BaScGeSi (Amm2, #38) | PBE | formation energy: -0.47 eV/atom
HfZr₂N₃ (P3̄m1, #164) | rev-vdW-DF2 (remark: doubtful: it includes the strain energy of another functional's geometry) | formation energy: -2.06 eV/atom
alpha-lanthanum sulfide | MACE-MPA-0 (machine-learned potential) | formation energy: -2.21 eV/atom; vs measured: formation enthalpy -2.668 eV/atom (orthorhombic)
BeGeAsP (I2₁2₁2₁, #24) | PBEsol | formation energy: -0.22 eV/atom